compound & symmetry & case & method & remark & result \\
\hline
α-Ga4GeO8 & C2/m, #12 & Cr(Ga), site 4i at 0.24 0 0.64 & r2SCAN with HSE06 band edges & further charges may be stable & emission linewidth at 300 K for electron capture by the +1 charge state 0.64 eV \\
rhombohedral La3YO6 & R-3, #148 & N(O), site 18f at 0.03 0.21 0.41 & r2SCAN with HSE06 band edges & - & emission linewidth at 300 K for electron capture by the 0 charge state 0.60 eV \\
rhombohedral rubidium zirconium phosphate (RbZr2(PO4)3) & R-3c, #167 & Va(Rb) & r2SCAN with HSE06 band edges & further charges may be stable & emission linewidth at 300 K for electron capture by the 0 charge state 0.83 eV \\
orthorhombic PtP2O6 & Pmna, #53 & Va(O), site 8i at 0.11 0.26 0.83 & r2SCAN with HSE06 band edges & further charges may be stable & FWHM at 300 K of the luminescence from hole capture by a centre of charge -1 0.76 eV \\
rhombohedral boron monosulfide & - & O(S) & r2SCAN+rVV10 with HSE06 band edges & - & FWHM at 300 K of the luminescence from hole capture by a centre of charge -1 0.47 eV \\
orthorhombic BaSi2O2N2 & Pbcn, #60 & N(Si) & r2SCAN with HSE06 band edges & - & FWHM at 300 K of the luminescence from hole capture by a centre of charge -2 0.82 eV \\
orthorhombic silver sesquioxide (Ag2O3) & Fdd2, #43 & Va(Ag) & r2SCAN with HSE06 band edges & - & emission linewidth at 300 K for electron capture by the +2 charge state 0.47 eV \\
orthorhombic yttrium metaborate (YB3O6) & Ibam, #72 & F(O), site 8j at 0.07 0.16 0 & r2SCAN with HSE06 band edges & - & FWHM at 300 K of the luminescence from hole capture by a centre of charge -1 1.12 eV \\
cristobalite-like boron orthophosphate & - & Cu(i) & r2SCAN with HSE06 band edges & further charges may be stable & FWHM at 300 K of the luminescence from hole capture by a centre of charge -1 0.86 eV \\
BaSr2F6 & I4/mmm & Sm on Sr's site & r2SCAN with HSE06 band edges & - & FWHM at 300 K of the luminescence from hole capture by a centre of charge 0 0.70 eV \\
monoclinic La5O2NS4 & C2/m, #12 & Pm(La), site 4i at 0.08 0 0.59 & r2SCAN with HSE06 band edges & - & emission linewidth at 300 K for electron capture by the +1 charge state 0.44 eV \\
α-dilithium oxide & - & H(i) & r2SCAN with HSE06 band edges & - & emission linewidth at 300 K for electron capture by the 0 charge state 0.83 eV \\